{"formula": "rock salt ScP", "sg": "Fm-3m, no. 225", "xc": "PBE", "a [angstrom]": 5.313, "calculated density [g/cm^3]": 3.363, "avg. NN distance rNN [angstrom]": 2.657, "min. internuclear distance [angstrom]": 2.657, "observed": "a = 5.312 Å (NaCl type), density 3.28 g/cm³ (X-ray)"}